{"compound": "tetragonal AgCuMnS4Si", "space_group": "I-4, #82", "method": "DD-r2SCANH", "maximum site-projected spin moment [μB]": 4.501}
{"compound": "VAl4O7", "space_group": "Cmcm", "method": "LDA+U", "maximum site-projected spin moment [μB]": 2.710}